DFT results

Calculations on the removal of one surface atom as HfF4(g) on reorganized form of the bare monoclinic HfO2 (001) facet after removal of 5.7 O/nm² and addition of 2 F in place of each (1.05 nm² cell) with rev-vdW-DF2//r2SCAN+rVV10 (remark: not checked against measurements; an upper bound) yield a ΔE_rem (minimum over sites found, any ligands supplied by the surface) of 4.05 eV.
Calculations on the removal of one surface atom as SiCl2(g) on initially unpassivated, dimerized silicon (100) in the buckled p(2×2) structure, after adsorbing 1.7 chlorine atoms per nm² (1.18 nm² cell) with HSE06//r2SCAN+rVV10 (remark: not checked against measurements; an upper bound) yield a ΔE_rem (minimum over sites found, any ligands supplied by the surface) of 5.22 eV.